Simulation summary

2H-YCuO2 (P63/mmc), -0.8% uniaxial strain along [0001] by PBEsol+U → volume 14.9 Å3/atom
monoclinic LaAuS₂ (P2₁/m, #11) by PET-OMat-S (machine-learned potential) → Voigt–Reuss–Hill shear modulus 8.24 GPa, E_VRH 23.27 GPa, ν (Hill average) 0.412, polycrystalline longitudinal sound velocity 3.245 km/s, transverse sound velocity vt of the polycrystalline aggregate 1.252 km/s, Debye temperature derived from elastic moduli 133.7 K
monoclinic HSbS₂ (C2/m, #12) by rVV10 (remark: without LO-TO splitting) → highest phonon wavenumber at q = 0 (without LO–TO splitting) 2495 cm-1
perovskite LaLuO₃, +1% biaxial strain in the (001) plane by r²SCAN → volume 14.8 Å3/atom
BiAlPAs (P-4m2) by rMS-RPBEl → formation enthalpy -0.01 eV atom⁻¹
tetragonal Sc₂RhZn (P4/mmm, #123) by PBEsol → formation enthalpy -0.68 eV atom⁻¹
rhombohedral CuInAl₃GaO₈ (R3m, #160) by LDA → calculated energy band gap 0.00 eV
monoclinic MgP₄ (P2₁/c, #14), at 5 GPa by HSE06 → calculated direct band gap 1.112 eV
Pt2Mo-type MoNi₂, -4.5% biaxial strain in the (001) plane by r²SCAN → largest Mo–ligand distance in the first coordination shell 2.613 Å, perpendicular strain ε⊥ along the (001) normal 4.629 %
orthorhombic Ta₂Pd₃ (Fmmm, #69) by HSE06 → calculated energy band gap 0.00 eV
cubic ordered CsCl₀.₂₅Br₀.₇₅ (Pm3̄m, #221) by r²SCAN+SOC → volume 47.6 Å3/atom
tetragonal Ga₂At₃ (I4₁/amd, #141) by r²SCAN (remark: without LO-TO splitting) → highest phonon wavenumber at q = 0 (without LO–TO splitting) 107 cm-1